Calculated properties

compound, case, method, remark, result
a-InGaZnO4 model prepared by cooling at 270 K/ps, "O atom (bonded to 1 Ga and 3 Zn at 1.89 to 2.10 Å), pristine, quenched model 8", LAK on r²SCAN geometries, such values missed their lab check; a learned potential made the glass, quadrupole coupling C_Q of ¹⁷O -1.48 MHz
amorphous In-Ga-Zn oxide (In:Ga:Zn = 5:1:6), "O atom (bonded to 2 In, 1 Ga and 1 Zn; 3.97 Å from the defect) at interstitial H (charge +1; as a hydroxyl; nearest metals Zn at 2.4 Å, Zn at 2.6 Å, In at 2.7 Å, In at 2.9 Å and Zn at 3.0 Å)", HSE06 on r²SCAN geometries, such values missed their lab check; a learned potential made the glass, quadrupole coupling C_Q of ¹⁷O -2.46 MHz
amorphous indium-gallium oxide (3:1 In:Ga), "O atom (bonded to 3 In; 2.73 Å from the defect) at an O vacancy holding two H (charge +2; as one H on metal and a hydroxyl; the missing O was bonded to 3 In; nearest metals In at 1.8 Å, In at 2.2 Å, In at 2.3 Å, In at 3.7 Å and In at 3.7 Å)", r2SCAN meta-GGA, such values missed their lab check; a learned potential made the glass, quadrupole coupling C_Q of ¹⁷O 6.16 MHz; field-gradient asymmetry η 0.11
a-InGaZnO (In:Ga:Zn = 5:1:3), "O atom (bonded to 4 In; 3.57 Å from the defect) at interstitial H (charge +1; as a hydroxyl; nearest metals Zn at 2.3 Å, Zn at 2.6 Å, In at 2.6 Å, In at 2.6 Å and Ga at 2.8 Å)", r2SCAN meta-GGA, "such values missed their lab check; a learned potential made the glass; the sign means little, as η is near 1", quadrupole coupling C_Q of ¹⁷O 2.49 MHz; field-gradient asymmetry η 0.93